{"compound": "α-cristobalite SiO₂(101) (4.9 single silanols per nm²) with adsorbed TaI₅", "system": "molecularly adsorbed at 0.61 per nm²", "method": "rev-vdW-DF2//r2SCAN+rVV10", "remark": "the same calculation in r2SCAN+rVV10 missed its lab check", "ΔE_ads (negative means binding) [eV]": -0.92}
{"compound": "GaMe3 adsorbed on hydroxylated bixbyite Y2O3(111), with 3.1 bridging OH per nm²", "system": "molecularly adsorbed at 0.52 per nm²", "method": "r2SCAN+rVV10", "remark": "not checked against measurements", "ΔE_ads (negative means binding) [eV]": -2.02}
{"compound": "C₆H₆/MoSi₂(112) adsorption system (tetragonal phase, Si-terminated, 16.9 Si/nm² preadsorbed)", "system": "1.24 nm² of surface per periodic cell", "method": "r2SCAN+rVV10//rev-vdW-DF2", "remark": "the same calculation in rev-vdW-DF2 missed its lab check on clean surfaces; the surface itself rearranges; the layer rearranges into a lower form than its reference; the layer has a lower arrangement that the search missed", "binding energy to the surface (negative if bound) [eV]": -1.00, "shift in adsorption energy vs. the clean surface (positive if weaker) [eV]": -0.06}
{"compound": "S adatom on OH/H-terminated Si(100)-(2×1) (one of each per dimer, all OH on the same side of the row)", "system": "θ = 0.85 nm⁻²", "method": "rev-vdW-DF2//r2SCAN+rVV10", "remark": "not checked against measurements; a bond of the surface opens", "ΔE_ads (negative means binding) [eV]": -4.58}